{"formula": "baddeleyite (O2Zr)", "case": "Cl_O center, substitutional on Wyckoff letter e (multiplicity 4), CN(Zr) = 3, CN(O) = 1, overall mean neighbour distance 2.21 Å", "xc": "r²SCAN", "d_min(Cl–Zr), q = 0 [Å]": 2.41, "chlorine displacement from the lattice site in the 0 charge state [Å]": 0.64}